First-principles data

With MACE-MPA-0 (machine-learned potential), we obtain for LaMnAl (space group #74) an average volume per atom of 21 Å³/atom.